Computed values

Crystal, System, Theory, Remark, Nuclear quadrupole coupling constant C_Q of ¹⁷O [MHz]
InGaZnO4 with an amorphous structure, "O atom (bonded to 1 In, 1 Ga and 1 Zn at 1.85 to 2.11 Å), quenched, defect-free, sample ID 7", HSE06 on r²SCAN geometries, such values missed their lab check; a learned potential made the glass, 6.12